{"formula": "amorphous In-Zn-O with In:Zn = 1:5", "case": "defects: none", "xc": "r2SCAN with semicore states", "remark": "such values missed their lab check; a learned potential made the glass", "mean size of the quadrupole coupling C_Q of ⁶⁷Zn, highest of 6 quenched samples [MHz]": 21.7, "1σ inter-sample scatter of the mean ⁶⁷Zn NQCC magnitude, C_Q, over 6 quenched models [MHz]": 0.8}
{"formula": "amorphous In-Ga-Zn oxide (In:Ga:Zn = 3:2:1)", "case": "12 Zn atoms, defect-free, quenched sample 7", "xc": "HSE06 on r2SCAN geometries", "remark": "such values missed their lab check; a learned potential made the glass", "mean absolute ⁶⁷Zn NQCC (C_Q) over all Zn nuclei [MHz]": 21.6, "average magnitude of C_Q(⁶⁷Zn) for the 10 Zn atoms bonded to 4 O [MHz]": 21.9}